First-principles data

## ordered Sr₁.₅Ca₀.₅SO in Cmmm
r2SCAN+D3(BJ)-ATM results
remark: doubtful: the cell and its end members may not have kept one structure
energy of mixing from Sr3CaO4 and Sr3CaS4 in the Cmmm structure: 288.9 meV/atom

## CaO₃SSr₃ in Amm2
MACE-MPA-0+D3(BJ) (machine-learned potential) results
remark: doubtful: the cell and its end members may not have kept one structure
energy of mixing from Sr3CaO4 and Sr3CaS4 in the Cmmm structure: 94.80 meV/atom